Task: estimate the RPBE result for a cluster of 5 Cu atoms on TiN(111) where the next N layer is replaced in full by O (most stable structure located, not reacted with the substrate) (remark: the same calculation in r2SCAN+rVV10 missed its lab check; an idealized termination).
Answer: energy gain per atom on clustering of isolated adatoms (positive if clustering is favourable) 0.76 eV, energy required to detach a single atom from the cluster onto the bare surface as an isolated adatom 0.68 eV, ΔE per atom relative to bulk metal 1.20 eV, per-atom atomisation energy of the adsorbed cluster into gas-phase atoms, leaving the clean slab 1.84 eV and fragmentation energy, N → 3 + 2 atoms, both fragments adsorbed 1.01 eV

Q: What does rev-vdW-DF2 give for Cu 4-atom cluster on dimerized Si(100)-(2×1) carrying a single Cl on every dimer atom (most stable structure located, not reacted with the substrate) (remark: the same calculation in r2SCAN+rVV10 missed its lab check; an atom lies within the surface; rests on an intact structure that is metastable against reacting with the surface)?
A: The energy gain per atom on clustering of isolated adatoms (positive if clustering is favourable) is 0.63 eV, the energy required to detach a single atom from the cluster onto the bare surface as an isolated adatom is 0.88 eV, the ΔE per atom relative to bulk metal is 1.21 eV, the per-atom atomisation energy of the adsorbed cluster into gas-phase atoms, leaving the clean slab is 2.39 eV and the fragmentation energy, N → 2 + 2 atoms, both fragments adsorbed is 0.94 eV.